{"compound": "NbW2", "space_group": "Cmcm, orthorhombic", "system": "+1.2% biaxial strain in the (100) plane", "method": "HSE06", "D(E) averaged from about 0.2 eV below to about 0.2 eV above E_F [states/eV per atom]": 0.374, "E_strain [meV per atom]": 7.131, "⟨σ_∥⟩ (tension positive) [GPa]": 5.894}
{"compound": "CrB3", "space_group": "R-3m, rhombohedral", "system": "on the lattice of WB3", "method": "PBEsol+DMFT", "largest paramagnetic-state d-shell local moment at long times [μB]": 0.360, "largest unscreened (instantaneous) d-shell local moment [μB]": 2.000}